{"formula": "ordered Hf0.5Ti0.5Si", "sg": "P21/m, #11", "case": "(0 1 0) slab, 3.7 Å thick film", "xc": "revPBE", "work function φ [eV]": 4.05}
{"formula": "molybdenum", "case": "slab cut parallel to the (111) plane, t ≈ 10 Å, outermost Mo atoms replaced with Nb", "xc": "DFT-r2SCAN", "work function φ [eV]": 3.56}
{"formula": "hcp aluminum", "sg": "P63/mmc, #194", "case": "(10-10) slab, 9.8 Å thick film", "measured": "Al (Fm-3m): work function 4.28 eV (clean metal electrode)", "xc": "DFT-PBEsol", "work function φ [eV]": 4.17}
{"formula": "Fe4Co", "sg": "C2/m", "case": "(100) surface, 3.5 Å film", "xc": "DFT (LDA)", "remark": "doubtful", "work function φ [eV]": 4.69}
{"formula": "SrCu2Sb2", "sg": "P4/nmm, #129", "case": "(1 0 0) slab, 6.8 Å thick film", "xc": "DFT-PBE", "work function φ [eV]": 3.82}
{"formula": "TiSTe", "sg": "P3m1", "case": "sheet, 4 layers", "xc": "rVV10", "remark": "doubtful", "work function φ [eV]": 5.21}
{"formula": "VNbS4", "sg": "Cmmm, #65", "case": "(0 1 0) slab, 12.4 Å thick film", "xc": "vdW-DF-cx", "work function φ [eV]": 5.26}
{"formula": "orthorhombic ditungsten carbide", "case": "(0 0 1) slab, 7.8 Å thick film", "measured": "W2C (phase not stated): work function 4.58 eV (Richardson value, A = 190 A/cm2K2, thermionic emission)", "xc": "DFT-PBE", "work function φ [eV]": 3.92}
{"formula": "Ag", "sg": "Fm-3m", "case": "(001) surface, 12.4 Å film", "measured": "work function 4.64 eV (fcc, single crystal, (001) face)", "xc": "DFT-r2SCAN", "work function φ [eV]": 4.22}
{"formula": "ScNi2Si2", "sg": "I4/mmm, #139", "case": "(1 0 0) slab, 7.6 Å thick film", "xc": "DFT-PBEsol", "work function φ [eV]": 4.50}
{"formula": "tungsten", "case": "(3 1 1) slab, 4.8 Å thick film", "measured": "work function 4.55 eV ((311) face, 300 K, thermionic electron beam method)", "xc": "DFT-PBE", "work function φ [eV]": 4.29}
{"formula": "TiNbO4", "sg": "I-4m2", "case": "(100) surface, 5.9 Å film", "xc": "DFT-PBE", "work function φ [eV]": 3.69}
{"formula": "ZrTaSnS6", "case": "freestanding sheet", "xc": "DFT-r2SCAN", "work function φ [eV]": 5.65}
{"formula": "WMo2", "sg": "Fmmm", "case": "(100) surface, 7.8 Å film", "xc": "DFT-PBE", "work function φ [eV]": 4.04}
{"formula": "RuCoAl", "sg": "Cmcm, #63", "case": "(0 0 1) slab, 4.2 Å thick film", "xc": "DFT-PBEsol", "work function φ [eV]": 4.83}
{"formula": "titanium diselenide", "case": "Hf_Ti in a sheet, with 25% hafnium", "xc": "DFT-r2SCAN", "work function φ [eV]": 5.44}
{"formula": "ditantalum boride", "sg": "Pbcn, #60", "case": "(0 0 1) slab, 11.3 Å thick film", "xc": "DFT-PBEsol", "work function φ [eV]": 3.79}
{"formula": "ordered W0.5Mo0.5Si2", "sg": "C2/m, #12", "case": "(1 0 0) slab, 7.9 Å thick film", "xc": "DFT-PBE", "work function φ [eV]": 4.48}
{"formula": "Ag3Sb", "sg": "Pmmn, #59", "case": "(1 0 0) slab, 7.4 Å thick film", "xc": "r2SCAN+D4", "work function φ [eV]": 4.62}
{"formula": "LiNiAl2", "sg": "Fm-3m", "case": "(110) surface, 4.2 Å film", "xc": "DFT-PBE", "work function φ [eV]": 3.79}
{"formula": "WSTe", "case": "Sb_Te in a sheet, with 25% antimony", "xc": "DFT-PBE", "remark": "doubtful", "work function φ [eV]": 5.46}
{"formula": "ordered InP0.5As0.5", "sg": "R-3m, #166", "case": "(11-20) slab, 3.9 Å thick film", "xc": "DFT-PBE", "work function φ [eV]": 4.61}
{"formula": "TiNbGe4", "sg": "F222, #22", "case": "(1 1 0) slab, 8.6 Å thick film", "xc": "DFT-PBEsol", "work function φ [eV]": 4.15}
{"formula": "NbSSe", "sg": "R3m, #160", "case": "freestanding sheet, 1L", "xc": "DFT-PBE", "remark": "doubtful", "work function φ [eV]": 5.86}